Computed values

With r2SCAN+rVV10, we obtain for KBaP (P6₃/mmc) a lowest optical vibration at Γ of 69 cm⁻¹, a highest vibration at Γ, with the longitudinal shift of 252 cm⁻¹ and a mean frequency of the polar vibrations of 103 cm⁻¹.

With an optimally tuned hybrid (PBE-based, with a spin-orbit correction), we obtain for Pb₂SeBr₂ (P3̄m1) a theoretical excess of the least direct gap over the band gap, by the optimally tuned hybrid of 0.00 eV.